Computed values

Calculations on Ba6NiAg2 [P21/c] with DFT (r2SCAN) yield a J_s of 0.019 T and a degree of spin polarisation at the Fermi energy of 9 %.
With DFT (r2SCAN), we obtain for Ru2ScTa2 [Cmcm, No. 63] an absorption cross section per unit volume of a small sphere in water from 400 to 700 nm of 8.4 μm²/μm³ and an absorption cross section per unit volume of a small sphere in water from 700 to 1350 nm of 3.7 μm²/μm³.